First-principles data

In2NP (space group P3m1) (+1.5% biaxial strain in the (0001) plane, other dimensions held) was studied in hybrid DFT (HSE06), where its energy relative to the unstrained cell equals 5.560 meV/atom and its mean in-plane stress, positive in tension equals 2.863 GPa. Within MACE-MPA-0 (machine-learned potential), MgMnNi4Au2N2 (space group I4/mmm) (-2% equibiaxial strain in (100)) (remark: not the ground state) is found to have an energy relative to the unstrained cell of 7.980 meV/atom and a mean in-plane stress, positive in tension of -5.466 GPa. InTaO4 (space group C2/m) (+0.75% uniaxial strain along [010]) was studied in DFT (r2SCAN), where its energy relative to the unstrained cell equals 0.577 meV/atom and its uniaxial stress, positive in tension equals 1.728 GPa. LuScAs2O8 (space group I-4m2) (under +3% shear between [001] and [100]) was studied in r2SCAN+SOC, where its energy relative to the unstrained cell equals 2.693 meV/atom and its shear stress equals 2.381 GPa. Within DFT-PBEsol, CdSiF6 (space group R-3) (-1% equibiaxial strain in (10-10)) is found to have an energy relative to the unstrained cell of 0.522 meV/atom and a mean in-plane stress, positive in tension of -0.657 GPa. Within MACE-MPA-0+D3(BJ) (machine-learned potential), ScHfTaO6 (space group P42nm) (+4.5% uniaxial strain along [100], other dimensions held) is found to have an energy relative to the unstrained cell of 19.63 meV/atom and a uniaxial stress, positive in tension of 11.22 GPa. α-SnS (space group Pnma) (+1.2% equibiaxial strain in (010)) was studied in vdW-DF-cx (remark: doubtful: it relaxed to a cell whose proportions differ from the given one's by over 8%), where its energy relative to the unstrained cell equals 1.245 meV/atom and its mean in-plane stress, positive in tension equals 0.706 GPa. Within PET-OMAD-S (machine-learned potential), In5As2Sb3 (space group R3m) (+0.75% equibiaxial strain in (11-20)) is found to have an energy relative to the unstrained cell of 0.972 meV/atom and a mean in-plane stress, positive in tension of 0.639 GPa. Within DFT (LDA), NaIn2I3 (space group Immm) (-4.5% biaxial strain in (010), no Poisson relaxation) is found to have an energy relative to the unstrained cell of 31.91 meV/atom and a mean in-plane stress, positive in tension of -3.696 GPa. Within DFT (LDA), SnZnS2 (space group R3m) (+1.5% equibiaxial strain in (0001)) is found to have an energy relative to the unstrained cell of 3.447 meV/atom and a mean in-plane stress, positive in tension of 1.737 GPa. Within WC, half-Heusler TiPtGe (space group F-43m) (uniaxial strain ε = +2% along [001]) is found to have an energy relative to the unstrained cell of 2.347 meV/atom and a uniaxial stress, positive in tension of 2.133 GPa. Sr4Ti3O10 (space group I4/mmm) (+1% biaxial strain in (001), no Poisson relaxation) was studied in AM05, where its energy relative to the unstrained cell equals 2.555 meV/atom and its mean in-plane stress, positive in tension equals 3.544 GPa. Within PET-MAD-S 1.6 (machine-learned potential), CaAg4P2 (space group Cmmm) (+1.6% biaxial strain in the (001) plane) is found to have an energy relative to the unstrained cell of 3.217 meV/atom and a mean in-plane stress, positive in tension of 1.700 GPa. NaYIn2Br6 (space group R3) (under +3.6% shear between [0001] and [11-20]) was studied in PET-MAD-S 1.6 (machine-learned potential), where its energy relative to the unstrained cell equals 1.073 meV/atom and its shear stress equals 0.264 GPa. ZrTiCo2Cu2In2 (space group P-4m2) (+1.6% equibiaxial strain in (110)) was studied in PET-MAD-S 1.6 (machine-learned potential), where its energy relative to the unstrained cell equals 3.391 meV/atom and its mean in-plane stress, positive in tension equals 2.247 GPa. In2GaF5 (space group I4mm) (-1% uniaxial strain along [110]) was studied in rVV10, where its energy relative to the unstrained cell equals 0.044 meV/atom and its uniaxial stress, positive in tension equals -0.069 GPa.